Computed values

Task: estimate the PBEsol result for Mg3ZnO4 (I4/mmm) (+1.2% biaxial strain in the (001) plane).
Answer: second-order elastic constant C33 294.1 GPa, second-order elastic constant C44 127.2 GPa, strain energy Es 2.105 meV/atom, average of the two in-plane principal stresses (tension taken as positive) 3.373 GPa, Poisson's ratio (Voigt–Reuss–Hill average) 0.226 and longitudinal wave velocity of the polycrystalline aggregate 8.193 km s⁻¹